Calculated properties

1. MoP (molybdenum monophosphide) (P-6m2, #187), Ru-for-Mo substitution, 1-in-27 replacement: r²SCAN-L mean density of states in a window of roughly ±0.4 eV centred on EF 0.411 states/eV per atom
2. Ta2NbAsP2, (010) film, about 15 Å thick ({10-10} on the underlying hexagonal axes), with V for the outermost Ta: DFT (PBEsol) nearest-neighbor distance averaged over all atoms 2.476 Å, thickness between the outermost atoms 13.27 Å, nearest-neighbor distance between a substituted site and the rest of the film 2.329 Å
3. Co2N (dicobalt nitride) (Pnnm, #58), (100) slab, slab thickness = 6.3 Å: TASK (remark: doubtful: the average over energy may be far from the value at the Fermi level itself, and can even change the other way) mean density of states in a window of roughly ±0.2 eV centred on EF 1.007 states/eV per atom
4. intermetallic Sc6CoNiIn4 (I4/mmm, #139): optB88-vdW (remark: doubtful: it includes the strain energy of another functional's geometry) Sc3CoIn2–Sc3NiIn2 mixing energy (P4/mmm endmembers as reference) 0.046 meV atom⁻¹
5. intermetallic Ti3MnPd4 (P4/mmm, #123), (110) slab, slab thickness = 8.7 Å: vdW-DF3-opt1 vacuum work function 4.64 eV
6. LiCoPO4 (lithium cobalt(II) phosphate) (C2/c, #15), neutral P-on-Li antisite, vs. pure elements, 42 atoms/cell: DFT (PBEsol) formation energy E_f 5.95 eV
7. ScAgO2 (scandium silver oxide) (P63/mmc, #194): DFT (PBEsol) average volume per atom 13.5 Å^3/atom
8. Sc6IrAs2 (scandium iridium arsenide) (P-62m, #189), (10-10) slab, slab thickness = 12.6 Å: DFT (r2SCAN) surface energy γ 0.92 J/m^2
9. Cs4BeP2 (cesium beryllium phosphide) (R-3m, #166), neutral Cs vacancy defect (11-fold site), periodic cell with 28 atoms: WC (remark: doubtful) total spin moment ms of the cell 0.000 μ_B, largest on-site spin moment 0.000 μ_B
10. MoVS3Se (Pmm2, #25): vdW-DF2 mean density of states in a window of roughly ±0.4 eV centred on EF 0.564 states/eV per atom
11. Fr5HF4 (I4/m, #87): hybrid DFT (HSE06) formation energy -2.10 eV atom⁻¹
12. Co2Ni2Cu3 (R3m): EAM (force field) G_VRH 66.41 GPa, modulus of elasticity (Hill average) 172.9 GPa, elastic tensor component C11 262.5 GPa, elastic tensor component C12 101.9 GPa, elastic tensor component C13 76.36 GPa, elastic tensor component C33 272.8 GPa
13. LuO2 (lutetium oxide) (C2/m, #12), P-for-O substitution (next to 1 O), 1-in-16 replacement: r²SCAN+rVV10 theoretical largest energy gap near the Fermi level 1.912 eV, theoretical highest occupied to lowest unoccupied eigenvalue gap 0.578 eV
14. BaRu2BP (I4mm, #107), neutral Ba vacancy defect, vs. pure elements, 25 atoms/cell: DFT (r2SCAN) formation energy E_f 3.36 eV
15. ScFeC2 (scandium iron carbide) (P4/nmm, #129), (100) slab, slab thickness = 8.3 Å: DFT (r2SCAN) nearest-neighbor distance averaged over all atoms 1.757 Å, geometric slab thickness excluding atomic radii 6.834 Å, shortest interatomic distance 1.295 Å
16. intermetallic Y4Al5Zn (Amm2, #38): hybrid DFT (HSE06) (remark: doubtful: it includes the strain energy of another functional's geometry) Y2Al3–Y2Zn3 mixing energy (Cmcm endmembers as reference) -8.204 meV atom⁻¹
17. CrTi2MoN4 (chromium titanium molybdenum nitride) (P3m1, #156), (11-20) slab, slab thickness = 7.0 Å: DFT (PBEsol) nearest-neighbor distance averaged over all atoms 1.992 Å, geometric slab thickness excluding atomic radii 5.599 Å, shortest interatomic distance 1.851 Å
18. SrS3 (strontium trisulfide) (Aea2, #41), (100) slab, slab thickness = 6.7 Å: optB88-vdW electron affinity 3.98 eV
19. Ag2In2Se3Te (C2, #5), Br-for-Te substitution, 1-in-4 replacement: DFT (LDA) theoretical highest occupied to lowest unoccupied eigenvalue gap 0.000 eV
20. intermetallic TiNbAu8 (P4/m, #83): MS1 net magnetization 0.13 Bohr magnetons per atom
21. intermetallic Sc4FeCo3 (I4/mmm, #139): DFT (PBEsol) bulk modulus B 133 GPa
22. TiMo2S5Se (Cm): r²SCAN+D3(BJ) mean interlayer distance 6.090 Å
23. CuI2Br (P21/m, #11): DFT (PBEsol) (remark: without LO-TO splitting) highest optical phonon frequency at Γ 168 cm^-1
24. intermetallic Sr4Ni3PdIn4 (Pm, #6): DFT (r2SCAN) average distance from Pd to its 9 nearest neighbors 3.052 Å, average distance from Ni to its 9 nearest neighbors 3.015 Å